{"formula": "Li₂ZnSiS₄", "sg": "Pc", "xc": "r²SCAN+rVV10", "density [g/cm3]": 2.55, "decomposition energy (negative if stable) [meV per atom]": -25, "cohesive energy (E_coh) [eV/atom]": 3.93}
{"formula": "Ca₂ZnO₃", "sg": "C2/c", "xc": "r2SCAN", "density [g/cm3]": 4.02, "decomposition energy (negative if stable) [meV per atom]": 98, "cohesive energy (E_coh) [eV/atom]": 4.95}